First-principles data

Compound & Case & Method & Bader charge on the reacting Pb atom in the transition state [e] & Bader charge on the reacting F atom in the transition state [e] & Bader charge on the reacting Si atom in the transition state [e] & Bader charge on the reacting Cl atom in the transition state [e] \\
\hline
β-PbF$_{2}$(111) surface & ligand transfer F* + SiHCl(CH3)2 → Cl* + SiHF(CH3)2, which hands Cl to a top Pb atom (originally bonded to 7 F), 1.35 nm² surface cell & r2SCAN+rVV10 & 1.58 & -0.89 & 2.96 & -0.75 \\